Computed values

We ran transition-state theory on optB88-vdW//r²SCAN+rVV10 (no better than guessing on published processes) on the initial uptake of dicarbonyl(methylcyclopentadienyl)(nitrosyl)molybdenum after the inhibitor butanethiol (100 Pa; a layer with a one-molecule gap in each cell wherever it stays) on bare TiN(100) vs. a-SiO2, σ(OH) = 4.1 nm⁻² (under 10 Pa of precursor) (remark: r2SCAN+rVV10 missed its lab check on sticking probabilities; first steps on ideal surfaces, not a film's selectivity; one patch of a glass that a learned potential made; the slab has a lower form; this approach missed its lab check on selectivity; uptake on TiN(100) is rough) and found that its decimal log of the ratio of uptake rates on TiN(100) and on SiO2 at 250 °C is -10.4.